First-principles data

- Li₂AgSn (space group No. 216): RPBE density of states N(E) averaged over approximately E_F ± 0.2 eV 0.282 states/eV per atom, Fermi-surface average of v_F 9.776 10⁵ m/s
- ordered NiGe₀.₅Si₀.₅ (space group No. 4), under biaxial strain of -2.4% in the (001) plane: LDA density of states N(E) averaged over approximately E_F ± 0.2 eV 0.375 states/eV per atom
- ZrPtSe₄ (space group No. 164): optB88-vdW density of states N(E) averaged over approximately E_F ± 0.2 eV 0.112 states/eV per atom
- RuBr₃ (space group No. 193), under biaxial strain of -1.2% in the (0001) plane: r²SCAN+D3(BJ) density of states N(E) averaged over approximately E_F ± 0.2 eV 0.693 states/eV per atom, strain energy E_s 1.168 meV/atom, mean in-plane stress (negative in compression) -0.467 GPa
- IrCoPdSi6 (space group P3m1), at 4.5 GPa: LDA density of states N(E) averaged over approximately E_F ± 0.2 eV 0.236 states/eV per atom
- NiAu (space group No. 12): PBE density of states N(E) averaged over approximately E_F ± 0.2 eV 1.227 states/eV per atom, spin polarization near the Fermi level -66.11 %, largest on-site spin moment 0.482 μ_B
- ordered Hf₀.₅Ti₀.₅Si₂ (space group No. 38): PW91 density of states N(E) averaged over approximately E_F ± 0.2 eV 0.223 states/eV per atom
- MnSnNP (space group No. 156): RPBE density of states N(E) averaged over approximately E_F ± 0.2 eV 0.504 states/eV per atom, Fermi-surface average of v_F 3.118 10⁵ m/s, spin polarization near the Fermi level -23.87 %, largest on-site spin moment 2.303 μ_B
- In₄N₃P (space group No. 156): rSCAN density of states N(E) averaged over approximately E_F ± 0.2 eV 0.079 states/eV per atom
- Cr₂NiZn (space group No. 123): PBEsol (remark: not the ground state) density of states N(E) averaged over approximately E_F ± 0.2 eV 1.234 states/eV per atom, Fermi-surface average of v_F 2.196 10⁵ m/s, spin polarization near the Fermi level 12.54 %, largest on-site spin moment 1.969 μ_B
- HfWO₄ (space group No. 65), uniaxial strain ∥ [001]: -3%: LAK density of states N(E) averaged over approximately E_F ± 0.2 eV 0.629 states/eV per atom
- Ti₃Nb (space group No. 44), -3% biaxial strain in (100), no Poisson relaxation: PBE density of states N(E) averaged over approximately E_F ± 0.2 eV 1.209 states/eV per atom, Fermi-surface average of v_F 2.876 10⁵ m/s, strain energy E_s 34.06 meV/atom, mean in-plane stress (negative in compression) -10.20 GPa
- TaNbSe₃ (space group No. 11), 2 GPa: LDA density of states N(E) averaged over approximately E_F ± 0.2 eV 0.434 states/eV per atom
- SbGaPAs (space group R3m): PBE density of states N(E) averaged over approximately E_F ± 0.2 eV 0.208 states/eV per atom, Fermi-surface average of v_F 4.090 10⁵ m/s
- ZrTiP2Cl2, sheet, +0.5% biaxial strain in its plane: PBE (remark: doubtful) density of states N(E) averaged over approximately E_F ± 0.2 eV 0.112 states/eV per atom
- Rb₂MoHgF₆ (space group No. 225): PBEsol density of states N(E) averaged over approximately E_F ± 0.2 eV 0.763 states/eV per atom, spin polarization near the Fermi level 100 %, largest on-site spin moment 1.666 μ_B
- HfSi (space group No. 225): SCAN density of states N(E) averaged over approximately E_F ± 0.2 eV 0.241 states/eV per atom, Fermi-surface average of v_F 4.703 10⁵ m/s
- ScZn3 (space group P63/mmc): AM05 density of states N(E) averaged over approximately E_F ± 0.2 eV 0.492 states/eV per atom
- NbCo (space group No. 187): PBEsol density of states N(E) averaged over approximately E_F ± 0.2 eV 1.262 states/eV per atom, Fermi-surface average of v_F 3.222 10⁵ m/s, spin polarization near the Fermi level -11.75 %, largest on-site spin moment 0.697 μ_B
- TiN (space group No. 225), using the TiC cell parameters: PBE density of states N(E) averaged over approximately E_F ± 0.2 eV 0.462 states/eV per atom, Fermi-surface average of v_F 6.583 10⁵ m/s, direction-averaged Drude plasma frequency 7.285 eV, direction-averaged resistivity scaling figure of merit (ρ_0λ) 6.289 10⁻¹⁶ Ω m² [observed: unstrained TiN (Fm-3m): plasma energy 7 eV]
- NiGaZn2 (space group P4/mmm): PBEsol density of states N(E) averaged over approximately E_F ± 0.2 eV 0.392 states/eV per atom
- TiMoH (space group No. 8): PBEsol density of states N(E) averaged over approximately E_F ± 0.2 eV 0.730 states/eV per atom, Fermi-surface average of v_F 3.568 10⁵ m/s
- Zr₄C₃N (space group No. 166), under biaxial strain of -0.8% in the (101̄0) plane: AM05 density of states N(E) averaged over approximately E_F ± 0.2 eV 0.162 states/eV per atom
- PbSi₂CGe₂ (space group No. 156), using the SnSi₂CGe₂ cell parameters: PBE density of states N(E) averaged over approximately E_F ± 0.2 eV 0.272 states/eV per atom